Computed values

crystal  case  theory  remark  quadrupole coupling C_Q of ¹⁷O [MHz]
amorphous In-Zn oxide (In:Zn = 1:5)  O atom (bonded to 1 In and 3 Zn at 1.92 to 2.17 Å), defect-free, quenched sample 3  r2SCAN with semicore states  such values missed their lab check; a learned potential made the glass  2.55